Calculations on an ordered monolayer of the carboxylic acid C13H26O2 (R-COOH → RCOO* + H*, R = dodecyl, H* on a surface anion) on clean RuO2(110) surface (areal density 2.55 nm⁻², 1-molecule supercell) with rev-vdW-DF2 (remark: not checked against measurements; r2SCAN+rVV10's magnetism here may be an artefact; without spin, though the layer may be magnetic) yield a SAM formation energy per molecule vs the unfunctionalized surface and gas-phase precursor (negative if exothermic) of -3.59 eV and a reaction energy per unit area relative to the uncoated surface and gas-phase molecules (negative = favorable) of -9.1 eV/nm².